Simulation summary

Q: What does vdW-DF-cx give for a neutral Al_Si center (site 1 of 2) in kyanite (Al2SiO5) (32-atom cell, from the pure elements) (remark: doubtful: it includes the strain energy of another functional's geometry)?
A: The energy of formation is 2.21 eV.

Q: What does DFT (PBEsol) give for a neutral Sb-on-Ga antisite (next to 4 As) in Ga3AlAs3Sb [Pm] (32-atom cell, from the pure elements) (remark: doubtful)?
A: The energy of formation is 1.80 eV.